crystal & space group & system & functional & result & measured \\
\hline
PbMg$_{5}$Te$_{2}$Se$_{4}$ & Cm, No. 8 & - & PBEsol & m$_{e}$* 0.55 m_e & - \\
MoN (110) & I4/mmm, No. 139 & 6.0 Å thick layer & PBE & work function 3.71 eV & MoN (phase not stated): work function 5.33 eV (capacitor top electrode material) \\
Hg$_{4}$S$_{2}$SeTe & Cm, No. 8 & - & MACE-MPA-0 (machine-learned potential) & Voigt–Reuss–Hill shear modulus 13.14 GPa; VRH Young's modulus 35.54 GPa; isotropic Poisson ratio (VRH) 0.352; longitudinal wave speed c$_{L}$ in a polycrystal 2.816 km s⁻¹; polycrystalline transverse sound velocity 1.344 km s⁻¹; Debye temperature derived from elastic moduli 143.9 K & - \\
NiSe & - & slab model of the (11-20) surface, approximately 10 Å thick & PBE+D2 & work function 4.93 eV & - \\